a LaAlO3/SrGeO3 heterostructure, coherently strained to (001)-oriented LSAT was studied in a dielectric-dependent hybrid + SOC, where its hole barrier from the first layer into the second equals 0.0871 eV, its calculated first layer's gap equals 5.45 eV and its calculated second layer's gap equals 2.34 eV.

Within r²SCAN+rVV10, Pca21 HfO2(110) on F-43m ZnTe(110) is found to have a work of separation of 0.722 J/m², a shortest distance across of 1.90 Å and an interface dipole of -1.31 eV.

the Gd3GaO6(110)/BaMg2P2(10-11) heterojunction was studied in r²SCAN+rVV10 with HSE06 band edges (remark: 4f levels left out), where its valence offset (film less substrate) equals -2.79 eV and its conduction offset (film less substrate) equals 0.779 eV.

Within r²SCAN+rVV10 with HSE06 band edges, the MoSeS/Cu2WS4 vdW heterojunction is found to have an electron barrier from the lower sheet into the upper of -0.498 eV.

the CaCN2(01-12)/SiO2(001) (P41212) heterojunction was studied in r²SCAN+rVV10 with HSE06 band edges, where its valence offset (film less substrate) equals 2.41 eV and its conduction offset (film less substrate) equals -0.290 eV.

Within r²SCAN+rVV10, Sn(100) on AlF3(10−10) (rhombohedral trifluoride structure) (remark: this method failed a lab check: a work of adhesion's change between two substrates) is found to have a work of separation of 0.150 J/m², a work of adhesion (at most twice the metal's surface energy) of 0.148 J/m² and a contact angle of 139 degrees.

cubic HfO2(111) with a Re(0001) overlayer was studied in r²SCAN+rVV10 (remark: this method failed a lab check: work of separation), where its work of separation equals 1.39 J/m².

Within r²SCAN+rVV10 with HSE06 band edges, the BaS3(100)/TaON(11-1) heterojunction is found to have a valence offset (film less substrate) of 1.01 eV and a conduction offset (film less substrate) of 0.387 eV.

Ba2InNbO6 (Fm-3m) was studied in G0W0@r²SCAN, before the exciton, where its calculated band gap by G0W0, before the exciton equals 5.47 eV.

Within HSE06 + SOC, a CdxMg1−xSe (x = 0.0625)/InAs heterostructure, coherently strained to (110)-oriented InAs (remark: this method failed a lab check: barrier for electrons) is found to have an electron barrier from the first layer into the second of -1.15 eV.

C40 niobium disilicide was studied in r²SCAN, where its density equals 5.67 g/cm³, its cohesive energy equals 5.79 eV/atom and its states at Fermi level equals 0.34 per eV per atom. As measured, NbSi2 (P6222) has a density of 5.7 g/cm³ (X-ray).

Within r²SCAN+rVV10 with HSE06 band edges, Ni(111) on Y2SiO5(−111) (X2 oxyorthosilicate structure) is found to have an electron barrier of 3.28 eV.

Within r²SCAN+rVV10, the CaBi2(1 5 0) surface (No. 63) is found to have a work function of 3.70 eV.

the MoSeS/PtSeS vdW heterojunction was studied in r²SCAN+rVV10 with HSE06 band edges (remark: this method failed a lab check: barrier for holes), where its hole barrier from the lower sheet into the upper equals -0.395 eV.

Within r²SCAN, amorphous Hf0.6La0.4O1.8 on GaN (remark: a learned potential made the glass) is found to have an insulator density of 7.77 g/cm³ and an insulator's optical permittivity of 4.11.

BiITe on In2Se3-up was studied in r²SCAN+rVV10 with HSE06 band edges (remark: this method failed a lab check: barrier for holes), where its hole barrier from the lower sheet into the upper equals -0.989 eV.

Within r²SCAN+rVV10, Tl2O(0001) with a Ti(0001) overlayer is found to have a shortest distance across of 2.75 Å and an interface dipole of 0.567 eV.

Within r²SCAN+rVV10 with HSE06 band edges, the HoNiSb(110)/CuInSe2(101) heterojunction (remark: 4f levels left out) is found to have a valence offset (film less substrate) of 0.787 eV and a conduction offset (film less substrate) of 0.459 eV.

the ordered Ba0.5Sr0.5Pb3(0001) surface (No. 156) was studied in r²SCAN, where its surface energy equals 0.35 J/m2.

Within r²SCAN+rVV10, Cmcm V2B3(010) on I4/mmm Ba2ZrS4(101), fit 2 is found to have a shortest distance across of 2.29 Å and an interface dipole of 1.16 eV.

Within r²SCAN+rVV10, Si(100) with a NaCl(100) overlayer is found to have a work of separation of 0.325 J/m², a shortest distance across of 2.88 Å and an interface dipole of -1.77 eV.

Rh2ZnSi (No. 225) was studied in r²SCAN, where its formation energy equals -0.69 eV/atom.

LaCuOSe(102) with an AlP(100) overlayer was studied in r²SCAN+rVV10, where its work of separation equals 1.25 J/m², its shortest distance across equals 1.77 Å and its interface dipole equals 1.58 eV.

Within r²SCAN, the YNi4Si(1 3 0) surface (No. 65) (NM calculation) is found to have a surface energy of 2.09 J/m2.

TaTi on amorphous HfO2 was studied in r²SCAN (remark: a learned potential made the glass), where its work function of the parted electrode equals 3.69 eV and its unrelaxed work of separation equals 3.92 J/m².

Within r²SCAN+rVV10 with HSE06 band edges, Fm-3m NiO(100) on F-43m AlAs(100) is found to have a valence offset (film less substrate) of -1.59 eV and a conduction offset (film less substrate) of 1.06 eV.

Within r²SCAN+rVV10, Ge(100) with a SrHfO3(010) overlayer is found to have a work of separation of 1.14 J/m², a shortest distance across of 1.87 Å and an interface dipole of -1.12 eV.

SiC2N4(100) with a Mg(0001) overlayer, fit 3 was studied in r²SCAN+rVV10, where its shortest distance across equals 2.12 Å.

Within r²SCAN+rVV10, Ba3In2O6(001) with a LaSn3(100) overlayer (remark: this method failed a lab check: work of separation) is found to have a work of separation of 1.10 J/m².

Within r²SCAN+rVV10, RbErS2(10-11) with a Fe2B(101) overlayer is found to have a shortest distance across of 2.39 Å and an interface dipole of 1.94 eV.

Within r²SCAN+rVV10, AlP(110) with a TiSi2(021) (Cmcm) overlayer (remark: this method failed a lab check: work of separation) is found to have a work of separation of 1.37 J/m².

the NiO(100)/Pb2ZrTiO6(110) [perovskite (100)] heterojunction was studied in r²SCAN+rVV10 with HSE06 band edges, where its valence offset (film less substrate) equals 0.372 eV.